{"formula": "isolated Co adatom on Ir(111) covered with 0.25 ML of C", "xc": "r2SCAN+rVV10", "remark": "not checked against measurements; the search for paths was incomplete; a lower route may have been missed; the added element's arrangement is assumed", "E_d (hopping, easiest direction) [eV]": 1.379}
{"formula": "hydroxylated (0001) surface of α-Al₂O₃ at a bridging OH coverage of 15.3 nm⁻²", "case": "band of the antisymmetric Si-O stretch of O bonded to two Al and Si (mixed with the rock of CH3 bonded to Si; one mode per cell) at the reacting site after the step O-H* + O-SiMe2(NMe2)* → (O)2SiMe2* + HNMe2 (earlier: SiMe2(NMe2)2 binds at O-H and loses NMe2 as HNMe2), cell area 1.4 nm²", "xc": "rev-vdW-DF2", "remark": "the product may have lower forms", "average length of the stretching bonds [Å]": 1.679}
{"formula": "fluorine incorporated in place of oxygen in an amorphous oxide of In, Ga and Zn in the atomic ratio 2:3:1", "case": "at an O site with original In–O bond lengths of 2.05, 2.08 and 2.11 Å", "xc": "HSE06 (relaxed in HSE06)", "remark": "a learned potential made the glass; not checked against measurements; one site in one model; the glass itself moved as HSE06 relaxed it", "Fermi level, counted upwards from the conduction band minimum, at which the ion takes two electrons and parts into a neutral O vacancy and a distant ion (charge +1) [eV]": 0.41}
{"formula": "low-cristobalite SiO₂(101) carrying 4.9 single (Q³) SiOH groups per 100 Å²", "case": "reaction O-H* + SnBr4 → O-SnBr3* + HBr (first ligand exchange), 1.63 nm² supercell", "xc": "r2SCAN+rVV10", "remark": "this method missed its lab check on barriers", "forward barrier from the adsorbed state [eV]": 0.77, "relative energy of the TS (separated reactants = 0) [eV]": 0.17, "reverse activation energy relative to the adsorbed products [eV]": 0.21, "overall barrier E_b (biggest climb from any state to a downstream state, up to and including desorption) [eV]": 1.09}